Simulation summary

crystal, symmetry, functional, remark, result
NaI3O8, P-4, DFT-r2SCAN, -, ω_max 836 cm⁻¹; frequency of the highest longitudinal optical (LO) mode at the Γ point 833 cm⁻¹; DOS-weighted average phonon frequency ω_av 328 cm⁻¹; Debye characteristic temperature from the first moment of the phonon spectrum 630 K; largest phonon band gap 76 cm⁻¹; energy of zero-point lattice vibrations 61.1 meV per atom
PrNiIn, P-62m, DFT-r2SCAN, -, ω_max 197 cm⁻¹; DOS-weighted average phonon frequency ω_av 108 cm⁻¹; Debye characteristic temperature from the first moment of the phonon spectrum 207 K; largest phonon band gap 25 cm⁻¹; energy of zero-point lattice vibrations 20.0 meV per atom; c_v at 298 K 0.232 J g⁻¹ K⁻¹
VO(OH)2, C2/c, r2SCAN+U+rVV10, -, ω_max 3314 cm⁻¹; frequency of the highest longitudinal optical (LO) mode at the Γ point 3314 cm⁻¹; DOS-weighted average phonon frequency ω_av 835 cm⁻¹; Debye characteristic temperature from the first moment of the phonon spectrum 1602 K; largest phonon band gap 1646 cm⁻¹; energy of zero-point lattice vibrations 155.3 meV per atom
Y4OsBr4, C2/c, r2SCAN+rVV10, -, ω_max 231 cm⁻¹; DOS-weighted average phonon frequency ω_av 127 cm⁻¹; Debye characteristic temperature from the first moment of the phonon spectrum 244 K; largest phonon band gap 0 cm⁻¹; energy of zero-point lattice vibrations 23.6 meV per atom; c_v at 298 K 0.250 J g⁻¹ K⁻¹
Tl(NH3)2Cl, C2/c, r2SCAN+rVV10, -, ω_max 3563 cm⁻¹; frequency of the highest longitudinal optical (LO) mode at the Γ point 3563 cm⁻¹; DOS-weighted average phonon frequency ω_av 1114 cm⁻¹; Debye characteristic temperature from the first moment of the phonon spectrum 2138 K; largest phonon band gap 1688 cm⁻¹; energy of zero-point lattice vibrations 207.2 meV per atom
CuAlSiSe4, I-4, DFT-r2SCAN, -, ω_max 443 cm⁻¹; frequency of the highest longitudinal optical (LO) mode at the Γ point 436 cm⁻¹; DOS-weighted average phonon frequency ω_av 200 cm⁻¹; Debye characteristic temperature from the first moment of the phonon spectrum 384 K; largest phonon band gap 110 cm⁻¹; energy of zero-point lattice vibrations 37.2 meV per atom
B2H6, P2_1/c, r2SCAN+rVV10, -, ω_max 2701 cm⁻¹; frequency of the highest longitudinal optical (LO) mode at the Γ point 2701 cm⁻¹; DOS-weighted average phonon frequency ω_av 1173 cm⁻¹; Debye characteristic temperature from the first moment of the phonon spectrum 2249 K; largest phonon band gap 487 cm⁻¹; energy of zero-point lattice vibrations 218.1 meV per atom
BiInTaO6, P4_2nm, DFT-r2SCAN, "has imaginary modes; may be too low, without LO-TO splitting", ω_max 782 cm⁻¹
AgNiF3, R-3c, r2SCAN+U, -, ω_max 520 cm⁻¹; DOS-weighted average phonon frequency ω_av 224 cm⁻¹; Debye characteristic temperature from the first moment of the phonon spectrum 429 K; largest phonon band gap 11 cm⁻¹; energy of zero-point lattice vibrations 41.6 meV per atom; c_v at 298 K 0.495 J g⁻¹ K⁻¹
Y2MgCu2, P4/mbm, DFT-r2SCAN, -, ω_max 217 cm⁻¹; DOS-weighted average phonon frequency ω_av 133 cm⁻¹; Debye characteristic temperature from the first moment of the phonon spectrum 255 K; largest phonon band gap 0 cm⁻¹; energy of zero-point lattice vibrations 24.7 meV per atom; c_v at 298 K 0.365 J g⁻¹ K⁻¹
K2MnF5·H2O, P21/m, r2SCAN+U, -, ω_max 3619 cm⁻¹; frequency of the highest longitudinal optical (LO) mode at the Γ point 3619 cm⁻¹; DOS-weighted average phonon frequency ω_av 513 cm⁻¹; Debye characteristic temperature from the first moment of the phonon spectrum 983 K; largest phonon band gap 1874 cm⁻¹; energy of zero-point lattice vibrations 95.3 meV per atom
Cs4KLiFe2F12, R-3m, r2SCAN+U, -, ω_max 565 cm⁻¹; DOS-weighted average phonon frequency ω_av 214 cm⁻¹; Debye characteristic temperature from the first moment of the phonon spectrum 411 K; largest phonon band gap 29 cm⁻¹; energy of zero-point lattice vibrations 39.8 meV per atom; c_v at 298 K 0.483 J g⁻¹ K⁻¹